Simulation summary

Q: What does EAM (force field) give for hexagonal Ti2AgCuAl2 (P-6m2, No. 187) (remark: doubtful: it relaxed to a cell whose proportions differ from the given one's by over 8%)?
A: The lowest optical phonon at the zone centre (negative if imaginary) is -39.05 cm⁻¹.

Q: What does PET-OMat-S (machine-learned potential) give for BiSeO (I4/mmm) (+1% uniaxial strain along [001])?
A: The volume is 21.3 Å³/atom.

Task: estimate the DFT (r2SCAN) result for hexagonal Ta2SiC (P6_3/mmc, No. 194).
Answer: calculated band gap 0.00 eV

Task: estimate the hybrid DFT (HSE06) result for tetragonal WNbMoAl (P4mm, No. 99).
Answer: volume 16.0 Å³/atom

Task: estimate the hybrid DFT (HSE06) result for hexagonal WTaTiC3 (P-6, No. 174).
Answer: density of states within about 0.2 eV of the Fermi level 0.745 states/eV per atom, shear modulus (Hill average) 140.0 GPa, Young's modulus (Hill average) 364.4 GPa, elastic constant C11 510.3 GPa, elastic constant C12 208.1 GPa and elastic constant C13 131.1 GPa

Task: estimate the HSE06+BSE result for monoclinic Rb2KCu3Cl6 (C2/m, No. 12).
Answer: binding energy of the lowest direct exciton 2.607 eV

Q: What does PET-OMat-S (machine-learned potential) give for tetragonal Si3Ge2Sn (I-4m2, No. 119)?
A: The formation energy is 0.08 eV/atom.

Q: What does DFT-PBEsol give for tetragonal AuNi2Zn (I-4m2, No. 119)?
A: The density of states within about 0.2 eV of the Fermi level is 1.043 states/eV per atom, the mean Fermi velocity is 2.430 10⁵ m/s, the shear modulus (Hill average) is 56.80 GPa, the Young's modulus (Hill average) is 154.7 GPa, the elastic constant C11 is 229.0 GPa and the elastic constant C12 is 164.8 GPa.

Task: estimate the hybrid DFT (HSE06) result for tetragonal NbW3 (P4/mmm, No. 123).
Answer: lowest optical phonon at the zone centre (negative if imaginary) 132.4 cm⁻¹

Task: estimate the PET-OMat-S (machine-learned potential) result for Y2Pt3CuAl2 (P3m1).
Answer: bulk modulus 112 GPa

Task: estimate the DFT-PBEsol result for tetragonal Cd2Zn3Te5 (I-4m2, No. 119) (using the Mg2Zn3Te5 cell parameters).
Answer: lowest optical phonon at the zone centre (negative if imaginary) 31.47 cm⁻¹

Task: estimate the PBEsol+D3(BJ)-ATM result for MgHfIrTl (F-43m) (on the lattice of MgHfIrAl) (remark: without LO-TO splitting).
Answer: highest zone-center phonon 327 cm-1

Q: What does rev-vdW-DF2 give for trigonal Au4Ge4Bi3Sb (P3m1, No. 156) (remark: doubtful: it includes the strain energy of another functional's geometry)?
A: The energy of mixing from AuGeBi and AuGeSb in the P3m1 structure is 2.593 meV/atom.

Task: estimate the PET-OMAD-S (machine-learned potential) result for Mg3BeO4 (Cm).
Answer: highest zone-centre vibration of the computed cell 700.8 cm⁻¹

Task: estimate the DFT (r2SCAN) result for orthorhombic ZrPtPdAu (Pmmm, No. 47).
Answer: density of states within about 0.2 eV of the Fermi level 1.059 states/eV per atom and mean Fermi velocity 2.528 10⁵ m/s

Q: What does DFT (LDA) give for In3Al4P4Bi3 (R3m)?
A: The density of states within about 0.4 eV of the Fermi level is 0.319 states/eV per atom.

Task: estimate the CAM-B3LYP result for cubic barium aluminum tantalate (Fm-3m, No. 225).
Answer: calculated band gap 8.33 eV

Q: What does DFT-PBEsol give for rhombohedral InBiSe2 (R3m, No. 160)?
A: The formation energy is -0.34 eV/atom.

Task: estimate the DFT (r2SCAN) result for trigonal platinum monogermanide (P3m1, No. 156).
Answer: density 11.91 g/cm³, mean distance to the nearest neighbour 2.453 Å, lattice constant a 4.198 Å, lattice constant c 7.340 Å and mean distance from the Pt site to its 4 nearest neighbours 2.525 Å

Task: estimate the TPSS result for orthorhombic dicalcium cuprate (Immm, No. 71) (under uniaxial strain of +1.5% in the [001] direction, other dimensions fixed).
Answer: density of states within about 0.2 eV of the Fermi level 0.123 states/eV per atom

Q: What does hybrid DFT (HSE06) give for cubic LiTiRhSn (F-43m, No. 216)?
A: The calculated band gap is 1.64 eV.

Q: What does DFT (r2SCAN) give for rhombohedral Mo2WB6 (R-3m, No. 166) (remark: without LO-TO splitting)?
A: The highest zone-center phonon is 899 cm-1.

Q: What does DFT-PBEsol give for SrCaO4 (C2/m)?
A: The volume is 13.5 Å³/atom.

Q: What does DFT (LDA) give for LaPdGe2Sn (I4mm)?
A: The density of states within about 0.2 eV of the Fermi level is 0.265 states/eV per atom.

Q: What does hybrid DFT (HSE06) give for tetragonal Pd3Al (I4/mmm, No. 139)?
A: The density of states within about 0.2 eV of the Fermi level is 0.293 states/eV per atom and the mean Fermi velocity is 8.448 10⁵ m/s.

Q: What does DFT-PBEsol give for rhombohedral PdHgF6 (R-3, No. 148) (using the NiHgF6 cell parameters) (remark: without LO-TO splitting)?
A: The highest zone-center phonon is 583 cm-1.

Task: estimate the DFT (r2SCAN) result for monoclinic strontium aluminate (P2_1/m, No. 11).
Answer: static dielectric constant 9.7

Q: What does vdW-DF-cx give for triclinic AuPSeS (P1, No. 1) (remark: doubtful: it includes the strain energy of another functional's geometry)?
A: The energy of mixing from AuPS2 and AuPSe2 in the Pm structure is 1.344 meV/atom.

Q: What does PET-OMat-S (machine-learned potential) give for tetragonal LaMoNAs (P4/nmm, No. 129)?
A: The lowest optical phonon at the zone centre (negative if imaginary) is -59.04 cm⁻¹.

Q: What does DFT (LDA) give for orthorhombic tungsten carbide (Cmcm, No. 63)?
A: The calculated band gap is 0.00 eV.
When WC (P-6m2) is measured, the band gap is 0 eV (a metal, no gap).

Task: estimate the rVV10 result for TiPt2Se6 (P-3m1) (at 8 GPa) (remark: without LO-TO splitting).
Answer: highest zone-center phonon 294 cm-1

Q: What does PET-OMat-S (machine-learned potential) give for Ti2Nb2N3 (I4/mmm)?
A: The shear modulus (Hill average) is 132.8 GPa, the Young's modulus (Hill average) is 339.2 GPa, the elastic constant C11 is 478.2 GPa, the elastic constant C12 is 136.3 GPa, the elastic constant C13 is 131.4 GPa and the elastic constant C33 is 524.0 GPa.